DFT-PBEsol gives Li6TaBiO8 [Fmm2] (-3% uniaxial strain along [010], other dimensions held) a theoretical E_g^dir of 2.126 eV.